formula & space group & theory & zz component of the Mg electric-field-gradient tensor in its principal axis system [×10²¹ V/m²] & magnesium electric field gradient (EFG) asymmetry parameter & size of the Mg NMR quadrupolar coupling CQ [MHz] & highest Mg NQR frequency [MHz] & zz component of the O electric-field-gradient tensor in its principal axis system [×10²¹ V/m²] & oxygen electric field gradient (EFG) asymmetry parameter \\
\hline
orthorhombic La3MgO & Cmmm & r2SCAN+rVV10 & 0.81 & 0.43 & 3.89 & 1.13 & -0.51 & 0.02 \\